Al6 Cd4 Mo1 O16 (#217) by r²SCAN (remark: has imaginary modes) -> static dielectric constant 6.6
Au4 Sc1 (#87) by r²SCAN -> vibrational free energy (50 K) 19 meV/atom, vibrational free energy (100 K) 12 meV/atom, vibrational free energy (200 K) -16 meV/atom, vibrational free energy (298 K) -56 meV/atom, vibrational free energy (600 K) -224 meV/atom, vibrational free energy (1000 K) -505 meV/atom
Be1 Te4 Zn3 (#215) by r2SCAN+rVV10 -> rms displacement along one axis at 298 K (Zn) 0.116 Å, rms displacement along one axis at 298 K (Be) 0.114 Å, rms displacement along one axis at 298 K (Te) 0.099 Å
Ba(OH)Cl (Pnma) by r²SCAN -> electron Frohlich coupling 3.70, electron polaron binding 135 meV, electron polaron mass 1.3 m_e, mean longitudinal polar phonon 34 meV
RbGdO2 (R-3m), at 300 K by r²SCAN -> lattice thermal conductivity 6.9 W/(m K), isotopically pure lattice thermal conductivity 7.0 W/(m K), lattice thermal conductivity in 100 nm grains 5.3 W/(m K), lattice thermal diffusivity 3.3 mm²/s, isochoric heat capacity 2.08 MJ/(m³ K), heat capacity weighted anharmonic linewidth percent of frequency 2.0
O14 Pt1 Si2 Sr8 (#5) by r²SCAN (remark: signs depend on the cell's orientation) -> piezoelectric stress coefficient (e14) 0.76 C/m², piezoelectric stress coefficient (e16) 0.17 C/m², piezoelectric stress coefficient (e21) 0.09 C/m², piezoelectric stress coefficient (e22) -0.25 C/m², piezoelectric stress coefficient (e23) 0.78 C/m², piezoelectric stress coefficient (e25) 0.50 C/m²
Ru(TeO3)2 (P21/c), at 300 K by r²SCAN -> cubic forces at classical thermal displacements percent of harmonic 15, four phonon percent of heat carrying phonons scattering 16, tunnelling percent of conductivity 4
Al2 S8 Zn5 (#119) by r²SCAN -> rms displacement at 298 K (Zn, c) 0.105 Å, rms displacement at 298 K (Zn, perpendicular to c) 0.104 Å, rms displacement at 298 K (Al, c) 0.089 Å, rms displacement at 298 K (Al, perpendicular to c) 0.094 Å, rms displacement at 298 K (S, c) 0.093 Å, rms displacement at 298 K (S, perpendicular to c) 0.094 Å
ordered CuGa0.5Al0.5Se2 (#121), at T = 600 K by r²SCAN -> lattice thermal conductivity (a) 3.3 W/(m K), lattice thermal conductivity (b) 3.3 W/(m K), lattice thermal conductivity (c) 2.6 W/(m K)
O5 Ta1 V1 (#14), positive charge carriers (holes) by r2SCAN + spin-orbit coupling -> Seebeck coefficient at 300 K (doping 1e+18 per cm³) 698 μV/K, Seebeck coefficient at 300 K (doping 1e+19 per cm³) 499 μV/K, Seebeck coefficient at 300 K (doping 1e+20 per cm³) 302 μV/K, Seebeck coefficient at 300 K (doping 1e+21 per cm³) 115 μV/K
cristobalite-type phosphorus oxynitride (#24) by r²SCAN (remark: signs depend on the cell's orientation) -> piezoelectric stress coefficient (e14) -0.08 C/m², piezoelectric stress coefficient (e25) -0.15 C/m², piezoelectric stress coefficient (e36) -0.42 C/m²
dinitrogen trioxide (N2O3) (#19) by r2SCAN+rVV10 and r2SCAN -> elastic constant (C11) 16.7 GPa, elastic constant (C12) 7.7 GPa, elastic constant (C13) 7.9 GPa, elastic constant (C22) 18.8 GPa, elastic constant (C23) 5.7 GPa, elastic constant (C33) 15.4 GPa